Computed values

Q: What does HSE give for near-interfacial V_O in an amorphous Al$_{2}$O$_{3}$/InGaZnO$_{4}$ bilayer, both layers amorphous (distance to interface 2 = 5.1 Å, in a-InGaZnO$_{4}$, nearest neighbors 2 × In, 2 × Zn) (remark: one site in one model; a metastable level; the glass itself may hold the carrier; not converged with the cell's size; this method missed its lab check)?
A: The (+1/0) charge transition level above the VBM of amorphous InGaZnO$_{4}$ is 2.02 eV, the CTL (+1/0) depth below the a-InGaZnO$_{4}$ CBM is 0.60 eV, the (+1/0) charge transition level above the VBM of amorphous Al$_{2}$O$_{3}$ is 1.94 eV and the CTL (+1/0) depth below the a-Al$_{2}$O$_{3}$ CBM is 3.50 eV.

Task: estimate the RPBE//rev-vdW-DF2 result for the reaction Rh(C2H4)2(acac)* → Rh(C2H4)(acac)* + C2H4* on Rh(211) (acac: acetylacetonate) (remark: DFT didn't follow the whole path).
Answer: E$_{TS}$ − E$_{IS}$, with the adsorbed reactant as initial state 0.38 eV and apparent activation barrier, referenced to the gas-phase reactant 0.35 eV

Task: estimate the r²SCAN+rVV10 result for one HCl molecule in amorphous SiO2 of low density (at one cell's bottleneck, in a ring of 9 Si and 9 O atoms, centred 2.44 Å from the nearest atom of the undisturbed glass, closest contact H to O 1.67 Å, at the transition state) (remark: the glass is a bond-switching model; the top is approximate, as no saddle converged).
Answer: ω$_{harm}$ of the guest (highest mode, fixed host) 2650 cm-1, 2nd highest harmonic eigenfrequency of the guest with the glass immobilised 580 cm-1, 3rd highest harmonic frequency of the guest (host atoms fixed) 440 cm-1, 4th highest harmonic normal-mode frequency of the gas species with the glass network fixed 200 cm-1 and 5th highest harmonic normal-mode frequency of the gas species with the glass network fixed 80 cm-1

Q: What does GGA-PBEsol give for wurtzite Al0.67Sc0.33N with Ga on 8.33% of the cation sites ((0001) film at -3% biaxial strain, one quasi-random Al28Sc16Ga4N48 cell, lowest unconstrained path found for polarization reversal in 48 formula units) (remark: not checked against measurements)?
A: The energy barrier for polarization reversal is 71.2 meV per formula unit.

Task: estimate the HSE result for W on Si's site in a stack of amorphous SiO2 between W(110) electrodes with 1.8 more O per nm² (interface 1, 2.2 Å from the electrode's outermost plane, site with 4 O neighbours, 8.8×10¹³ per cm²) (remark: one site in one model; the defect moves or rebonds away from this site; includes another atom's leaving its site; includes a wider rearrangement of the stack; another form of the defect shifts it differently; only its sign was checked against measurements).
Answer: ΔSBH for electrons (positive = increase in effective work function) 0.32 eV

Q: What does scalar-relativistic Hartree-Fock give for an isolated pair of neutral Ti and Ni atoms (lowest electronic state found, relative to the separate atoms) (remark: not checked against measurements)?
A: The interaction potential at an internuclear distance of 0.5 Å is 1089.5 eV, the interaction potential at an internuclear distance of 0.6 Å is 553.3 eV, the interaction potential at an internuclear distance of 0.7 Å is 301.9 eV, the interaction potential at an internuclear distance of 0.8 Å is 176.6 eV, the interaction potential at an internuclear distance of 0.9 Å is 108.2 eV and the interaction potential at an internuclear distance of 1 Å is 67.52 eV.

Task: estimate the HISS + one-dimensional multiphonon theory with HSE06 coupling result for As$_{\mathrm{Ga}}$ in zinc-blende gallium arsenide in No. 216 (total magnetic moment 1 μB for q = +1 and 0 μB for q = 0) (remark: this level is far from its measurements; other routes probably dominate; such values missed their lab check badly, and real capture can be far faster).
Answer: electron trapping cross-section at room temperature, direct multiphonon mechanism, trap charge +1 before capture 7e-20 cm²

Q: What does PBEsol + Boltzmann transport with a constant mean free path give for D022 vanadium trialuminide (r2SCAN-relaxed structure) (remark: not checked against measurements)?
A: The Δρ$_{⊥}$/ρ$_{0}$ (orbital, averaged over three axes, Bλ = 100 T·nm) is 2.5 %, the Δρ$_{⊥}$/ρ$_{0}$ (orbital, averaged over three axes, Bλ = 1000 T·nm) is 80 %, the orbital Δρ/ρ (B ∥ I, three-axis average, Bℓ = 100 T nm) is 0.63 % and the orbital Δρ/ρ (B ∥ I, three-axis average, Bℓ = 1000 T nm) is 9.3 %.

Q: What does scalar-relativistic r²SCAN give for a two-atom system of uncharged C and Ne in free space (lowest electronic state found, interaction energy divided by the bare nuclear Coulomb repulsion) (remark: not checked against measurements)?
A: The φ(r = 1.3 Å) is 0.00490, the φ(r = 1.4 Å) is 0.00362, the φ(r = 1.5 Å) is 0.00265, the φ(r = 1.6 Å) is 0.00191, the φ(r = 1.8 Å) is 0.000926 and the φ(r = 2 Å) is 0.000391.

Task: estimate the ωB97M-V//r²SCAN+rVV10 result for SiCl$_{4}$ adsorbed at the fluorinated ($\bar{1}$11) face of monoclinic HfO$_{2}$, 18.3 F per square nanometre (adsorbed without dissociation, 0.76/nm²) (remark: not checked against measurements; the surface is metastable, as it has a lower form).
Answer: ΔE$_{ads}$ (negative means binding) -0.50 eV

Task: estimate the rev-vdW-DF2 result for solid Zn(Et)2 (molecular crystal in the I41md structure, primitive cell of 2 formula units).
Answer: mean bond length ⟨d(Zn–C)⟩ 1.960 Å, closest approach of carbon and hydrogen atoms in different molecules 2.86 Å, min. intermol. H-H dist. 2.37 Å, min. intermol. C-C dist. 3.75 Å and closest approach of zinc and carbon atoms in different molecules 3.25 Å

Task: estimate the CCSD(T)//ωB97X-D3(BJ) result for the gas-phase dissociative electron attachment e⁻ + CoOCl2 → CoCl2 + O⁻ (remark: not checked against measurements; some of this molecule's thresholds have a large triples correction).
Answer: thermodynamic energy threshold E$_{thr}$ at 0 K 0.61 eV